Simulation summary

rev-vdW-DF2 run on K2PdF4 in P4/mmm finished: energy of formation = -2.23 eV per atom
PW91 run on TaWMoP3 in P3m1, No. 156 (remark: doubtful: it includes the strain energy of another functional's geometry) finished: energy of formation = -0.64 eV per atom